{"formula": "amorphous indium-gallium oxide (1:1 In:Ga)", "case": "O atom (bonded to 1 In and 2 Ga; 2.79 Å from the defect) at interstitial H (charge -1; as H on metal; nearest metals Ga at 1.5 Å, Ga at 2.6 Å, Ga at 2.9 Å, In at 2.9 Å and Ga at 3.0 Å)", "xc": "LAK on r²SCAN geometries", "remark": "such values missed their lab check; a learned potential made the glass; usually not the lowest form at this charge; includes a lasting rearrangement of the glass", "quadrupole coupling C_Q of ¹⁷O [MHz]": 5.40}
{"formula": "bixbyite In2O3", "sg": "Ia-3, No. 206", "case": "gallium–carbon complex (Ga_In–C_O), charge-state-specific ground-state geometry", "xc": "DFT-r2SCAN", "remark": "not checked against measurements", "transition level above valence band (+3/+2) [eV]": 1.46, "pressure coefficient of the transition level's height above the valence band (+3/+2) [meV/GPa]": -15, "pressure coefficient of the transition level's depth below the conduction band (+3/+2) [meV/GPa]": 49}